## porous organosilicate glass (SiCOH) with two methyl groups to three Si (modelled as Si27C18O45H54), reaction Si-CH3 + NH3 → Si-NH2 + CH4 of one molecule with one Si-CH3 bond, at one 1.84 Å bond picked as typical, with the attacked Si bonded to 3 O and 1 C, and the leaving C to 3 H and 1 Si at angles of 111°, 111° and 112° to the bond
PBE0-D3(BJ) on r²SCAN+rVV10 geometries results
remark: not checked against measurements; the glass is a bond-switching model
initial-state energy (molecule next to the bond) referenced to the free gas and the bare glass: -0.28 eV

## a-SiCN:H with 39 at.% H (modeled as Si₃₆N₂₂C₂₈H₅₄), reaction Si-CH3 + CH3OH → Si-OCH3 + CH4 of one molecule with one Si-CH3 bond, one site picked for a low-lying TS, d(Si–C) = 1.86 Å, attacked Si bound to 2 N + 2 C, leaving C to 3 H + 1 Si, ∠Si–C–X = 110°, 111°, 112°
PBE0-D3(BJ) on r²SCAN+rVV10 geometries results
remark: not checked against measurements; the glass is a bond-switching model
initial-state energy (molecule next to the bond) referenced to the free gas and the bare glass: -0.45 eV